Simulation summary

Calculations on ScGaAl2N4 (space group P4mm) with DFT (PBE) yield a hole mass (harmonic mean over directions) of 0.315 m_e, a shear modulus (Hill average) of 157.8 GPa, a Young's modulus (Hill average) of 379.7 GPa, an elastic constant C11 of 457.7 GPa and an elastic constant C12 of 31.19 GPa.
With DFT (LDA), we obtain for w-BN (space group #186) ((0001)-plane biaxial strain: +1.5%) a hole mass (harmonic mean over directions) of 0.712 m_e.
With PBEsol+D3(BJ), we obtain for Mg2SiO4 (space group Fd-3m) (-2.4% uniaxial strain along [110]) a hole mass (harmonic mean over directions) of 1.874 m_e, an energy relative to the unstrained cell of 5.495 meV/atom and a uniaxial stress, positive in tension of -7.759 GPa.
Calculations on InGa2AlO6 (space group R3) with DFT (PBE) (remark: doubtful) yield a hole mass (harmonic mean over directions) of 1.500 m_e.
With PBEsol+U, we obtain for TiGeSi2O8 (space group P3m1) (at 10 GPa) a hole mass (harmonic mean over directions) of 1.815 m_e.
Calculations on ordered In1.5Ga0.5O3 (space group #146) with r2SCAN+rVV10 (remark: doubtful) yield a hole mass (harmonic mean over directions) of 1.691 m_e.
With DFT (r2SCAN), we obtain for NaAgO (space group #139) a hole mass (harmonic mean over directions) of 3.007 m_e.
Calculations on PbBi2TiO6 (space group #146) with PW91 yield a hole mass (harmonic mean over directions) of 0.879 m_e.
Calculations on TiSiO4 (space group C2) (+2% biaxial strain in the (010) plane, other dimensions held) with WC (remark: doubtful) yield a hole mass (harmonic mean over directions) of 1.918 m_e.
Calculations on a nanosheet of Sc2SeTe2 with MS2 yield a hole mass (harmonic mean over directions) of 0.221 m_e.
Calculations on SiO2 (space group P6222) (+2% biaxial strain in the (10-10) plane) with DFT (PBEsol) (remark: doubtful) yield a hole mass (harmonic mean over directions) of 2.737 m_e.
With rev-vdW-DF2, we obtain for Ga3PAs2 (space group #8) a hole mass (harmonic mean over directions) of 0.081 m_e.